{"formula": "trigonal YSc3Al2N6", "sg": "P3m1", "case": "ordering with P3m1 symmetry, 8% of pairs unlike", "xc": "PW91", "remark": "doubtful: it includes the strain energy of another functional's geometry", "energy measured from that of the P3m1 ordering with an unlike-pair fraction of 17% [meV per atom]": 2.329}
{"formula": "hexagonal GaAl2N3", "sg": "P63mc", "xc": "DFT (LDA)", "energy measured from that of the P3m1 ordering with an unlike-pair fraction of 17% [meV per atom]": 1.083}
{"formula": "MgZnO2", "sg": "P3m1", "case": "P3m1 order with 33% unlike pairs", "xc": "MACE-MPA-0 (machine-learned potential)", "energy measured from that of the P3m1 ordering with an unlike-pair fraction of 17% [meV per atom]": -3.469}
{"formula": "trigonal Ga2AlAs3", "sg": "P3m1", "case": "ordering with P3m1 symmetry, 33% of pairs unlike", "xc": "RPBE", "remark": "doubtful: it includes the strain energy of another functional's geometry", "energy measured from that of the P3m1 ordering with an unlike-pair fraction of 17% [meV per atom]": 0.526}
{"formula": "GaAlN2", "sg": "P3m1", "case": "P3m1 order with 50% unlike pairs", "xc": "DFT-PBE", "energy measured from that of the P3m1 ordering with an unlike-pair fraction of 17% [meV per atom]": 2.006}
{"formula": "InAlP2", "sg": "P3m1", "case": "P3m1 order with 33% unlike pairs", "xc": "WC", "remark": "doubtful: it includes the strain energy of another functional's geometry", "energy measured from that of the P3m1 ordering with an unlike-pair fraction of 17% [meV per atom]": -1.795}